According to r²SCAN, a self-trapped electron in MgSn2O3 (Pnma) (remark: no self-trapped carrier was found) has a trapping energy of 0.00 eV.